Q: What does r²SCAN ΔSCF on r²SCAN+rVV10 geometries give for a surface Si atom (bonded to 3 N, and to O of the adsorbate; 0.3 Å below the adsorbate-free surface's top heavy atom) beside intact adsorbed H2O2 on clean (0001) surface of β-Si3N4 (areal coverage of 0.67 per square nanometer) (remark: its lab check passed, but had no case like this; the surface is metastable, as it has a lower form; at best metastable, as a reacted form is lower)?
A: The Si 2p3/2 binding energy (referenced to the vacuum level of the adsorbate-free surface, calibrated to one measured line) is 107.32 eV, the Si 2p3/2 core-level shift with respect to the substrate line is 0.51 eV, the Si 2p3/2 initial-state shift vs. the substrate line is 0.38 eV and the screening component of the substrate-referenced silicon 2p3/2 binding-energy shift is 0.13 eV.

Q: What does PBEsol ΔSCF on r²SCAN+rVV10 geometries give for a surface Si atom (bonded to 3 Co and 3 Si, and to W of the adsorbate; level with the adsorbate-free surface's top heavy atom) beside reacted WCl6 (split into Cl5W (on Co and Si) and Cl (on Si)) on clean Si-Co-Si trilayer-terminated CoSi2(111) (areal coverage of 0.91 per square nanometer) (remark: its lab check passed, but had no case like this; other products may be lower)?
A: The binding energy of the Si 2p3/2 photoemission line (zero at the Fermi level, calibrated using one measured line) is 98.97 eV and the Si 2p3/2 core-level shift with respect to the substrate line is -0.60 eV.

Q: What does PBEsol ΔSCF on r²SCAN+rVV10 geometries give for a surface Si atom (bonded to 4 Ni and Si, and to Ru of the adsorbate; 0.2 Å above the adsorbate-free surface's top heavy atom; one of 2 alike) beside intact adsorbed RuCp2 on clean (010) face of orthorhombic NiSi (Pnma, shortest axis b) (areal coverage of 0.89 per square nanometer) (remark: its lab check passed, but had no case like this; the thin slab distorts; the surface is metastable, as it has a lower form; partly dissociated, with a bond stretched by over 18%)?
A: The binding energy of the Si 2p3/2 photoemission line (zero at the Fermi level, calibrated using one measured line) is 99.36 eV and the Si 2p3/2 core-level shift with respect to the substrate line is -0.41 eV.

Task: estimate the HSE06 ΔSCF on r²SCAN+rVV10 geometries result for a Si atom (in Cl4Si2; bonded to 3 Cl and Si) of the adsorbed product of the step O-H* + O-Si(SiCl3)Cl2* → (O)2Si(SiCl3)Cl* + HCl (earlier: Si2Cl6 binds at O-H and loses Cl as HCl; SiCl3 = trichlorosilyl) on hydroxylated α-Al2O3 (0001) facet with bridge-bonded OH at a surface concentration of 15.3/nm² (areal coverage of 0.73 per square nanometer) (remark: its lab check passed, but had no case like this; the product may have lower forms).
Answer: Si 2p3/2 binding energy (referenced to the vacuum level of the adsorbate-free surface, calibrated to one measured line) 107.16 eV

Task: estimate the HSE06 ΔSCF on r²SCAN+rVV10 geometries result for a surface Si atom (bonded to 3 O, and to O of the adsorbate; 1.6 Å below the adsorbate-free surface's top heavy atom) beside reacted O3 (split into H2NO (with NH2 from the slab, with no bond to the surface) and O2 (on Si)) on α-cristobalite SiO2(101) with 4.9 NH2 per nm² (coverage 0.61 per nm²) (remark: its lab check passed, but had no case like this; one of several forms of this termination; the surface is metastable, as it has a lower form; other products may be lower).
Answer: Si 2p3/2 binding energy (referenced to the vacuum level of the adsorbate-free surface, calibrated to one measured line) 107.12 eV and Si 2p3/2 core-level shift with respect to the substrate line 0.08 eV

Task: estimate the r²SCAN ΔSCF on r²SCAN+rVV10 geometries result for a Si atom (bonded to 2 H and 2 N) of intact adsorbed SiH2(NHtBu)2 on clean Si(100)-p(2×2) with buckled dimers (areal coverage of 0.42 per square nanometer) (remark: its lab check passed, but had no case like this; at best metastable, as a reacted form is lower).
Answer: Si 2p3/2 binding energy (referenced to the vacuum level of the adsorbate-free surface, calibrated to one measured line) 106.47 eV, Si 2p3/2 core-level shift with respect to the substrate line 2.23 eV, Si 2p3/2 initial-state shift vs. the substrate line 0.92 eV and screening component of the substrate-referenced silicon 2p3/2 binding-energy shift 1.31 eV

Task: estimate the r²SCAN ΔSCF on r²SCAN+rVV10 geometries result for a Si atom (bonded to 3 H and N; Si-N 1.70 Å) of intact adsorbed trisilylamine on fluorinated (-111) face of monoclinic-phase HfO2 carrying 18.3 fluorine atoms per square nanometer (areal coverage of 0.76 per square nanometer) (remark: its lab check passed, but had no case like this; the surface is metastable, as it has a lower form; a bond of the surface opens).
Answer: Si 2p3/2 binding energy (referenced to the vacuum level of the adsorbate-free surface, calibrated to one measured line) 107.23 eV

Task: estimate the PBEsol ΔSCF on r²SCAN+rVV10 geometries result for a Si atom (in I3Si; bonded to 3 I, and to Ti of the surface) of reacted SiI4 (split into I3Si (on Ti) and I (on Ti)) on bare TiN(100) surface (areal coverage of 0.86 per square nanometer) (remark: its lab check passed, but had no case like this; other products may be lower).
Answer: binding energy of the Si 2p3/2 photoemission line (zero at the Fermi level, calibrated using one measured line) 101.08 eV

Q: What does HSE06 ΔSCF on r²SCAN+rVV10 geometries give for a surface Si atom (bonded to 3 Ge, and to N of the adsorbate; 0.4 Å below the adsorbate-free surface's top heavy atom) beside reacted Sn(NMe2)4 (split into C6H18N3Sn (on Ge and Si) and C2H6N (on Si)) on (100)-oriented Si0.5Ge0.5 with a bare surface (tilted dimers, p(2×2) superstructure) (areal coverage of 0.82 per square nanometer) (remark: its lab check passed, but had no case like this; one random arrangement of the alloy; other products may be lower)?
A: The Si 2p3/2 binding energy (referenced to the vacuum level of the adsorbate-free surface, calibrated to one measured line) is 104.75 eV and the Si 2p3/2 core-level shift with respect to the substrate line is 0.52 eV.

Q: What does HSE06 ΔSCF on r²SCAN+rVV10 geometries give for a Si atom (bonded to 2 H and N, and to 2 O of the surface) of intact adsorbed SiH3(NiPr2) on hydroxylated (-111) face of monoclinic-phase ZrO2 bearing 4.5 bridging OH groups per square nanometer (areal coverage of 0.75 per square nanometer) (remark: its lab check passed, but had no case like this; a bond of the surface opens)?
A: The Si 2p3/2 binding energy (referenced to the vacuum level of the adsorbate-free surface, calibrated to one measured line) is 105.56 eV.

Task: estimate the r²SCAN ΔSCF on r²SCAN+rVV10 geometries result for a surface Si atom (bonded to 2 Si and 4 Ti, and to Ge of the adsorbate; level with the adsorbate-free surface's top heavy atom; one of 2 alike) beside reacted GeCl4 (split into Ge (on Si) and 4 × Cl (on Ti)) on bare C54-TiSi2(001) (coverage 0.64 per nm²) (remark: its lab check passed, but had no case like this; the thin slab distorts; the surface is metastable, as it has a lower form; other products may be lower).
Answer: binding energy of the Si 2p3/2 photoemission line (zero at the Fermi level, calibrated using one measured line) 99.21 eV, Si 2p3/2 core-level shift with respect to the substrate line 0.24 eV, Si 2p3/2 initial-state shift vs. the substrate line 0.33 eV and screening component of the substrate-referenced silicon 2p3/2 binding-energy shift -0.09 eV

Q: What does HSE06 ΔSCF on r²SCAN+rVV10 geometries give for a Si atom (bonded to 2 H and 2 I) of intact adsorbed SiH2I2 on pristine (101) facet of anatase TiO2 (areal coverage of 0.86 per square nanometer) (remark: its lab check passed, but had no case like this; at best metastable, as a reacted form is lower)?
A: The Si 2p3/2 binding energy (referenced to the vacuum level of the adsorbate-free surface, calibrated to one measured line) is 107.62 eV.

Q: What does r²SCAN ΔSCF on r²SCAN+rVV10 geometries give for a Si atom (bonded to N and 3 C) of intact adsorbed SiMe3(NMe2) on clean Pt(111) (areal coverage of 0.94 per square nanometer) (remark: its lab check passed, but had no case like this)?
A: The binding energy of the Si 2p3/2 photoemission line (zero at the Fermi level, calibrated using one measured line) is 100.58 eV.

Task: estimate the HSE06 ΔSCF on r²SCAN+rVV10 geometries result for a Si atom (in Cl3Si; bonded to 3 Cl, and to Ge of the surface) of the adsorbed product of the step Ge-H* + SiCl4 → Ge-SiCl3* + HCl on (2×1)-reconstructed Ge(100) surface with each dimer atom capped by one H (areal coverage of 0.78 per square nanometer) (remark: its lab check passed, but had no case like this; the product may have lower forms).
Answer: Si 2p3/2 binding energy (referenced to the vacuum level of the adsorbate-free surface, calibrated to one measured line) 107.04 eV

Q: What does PBEsol ΔSCF on r²SCAN+rVV10 geometries give for a Si atom (bonded to 3 O and C) of intact adsorbed Si(nPr)(OMe)3 on clean Ru(0001) (areal coverage of 0.63 per square nanometer) (remark: its lab check passed, but had no case like this)?
A: The binding energy of the Si 2p3/2 photoemission line (zero at the Fermi level, calibrated using one measured line) is 102.28 eV.

Task: estimate the r²SCAN ΔSCF on r²SCAN+rVV10 geometries result for a Si atom (bonded to O and 3 C) of intact adsorbed SiMe3(OH) on clean Rh(111) (areal coverage of 1.01 per square nanometer) (remark: its lab check passed, but had no case like this; the hole is probably overscreened in this small cell).
Answer: binding energy of the Si 2p3/2 photoemission line (zero at the Fermi level, calibrated using one measured line) 101.13 eV